| formula | space group | functional | R at λ = 450 nm [%] | R at λ = 550 nm [%] | R at λ = 633 nm [%] | R at λ = 650 nm [%] |
|---|---|---|---|---|---|---|
| TiAs2 | I4/mcm | r²SCAN | 47 | 54 | 54 | 52 |
| Sc2MgPd2Zn2 | C2/m | r²SCAN | 46 | 55 | 60 | 61 |
| Nb14WAl | P4/mmm | r²SCAN | 55 | 57 | 66 | 67 |
| Nb3Ru2Au | P4/mmm | r²SCAN | 58 | 58 | 61 | 61 |
| Sr2Ag | I4/mcm | r²SCAN | 62 | 58 | 68 | 69 |
| Sr2Ir4GaGe3 | P-4m2 | r²SCAN | 53 | 50 | 57 | 57 |
| SrAg2Ge2 | I4/mmm | r²SCAN | 43 | 38 | 33 | 34 |
| Sc2MgZn3 | P-3m1 | r²SCAN | 46 | 46 | 47 | 47 |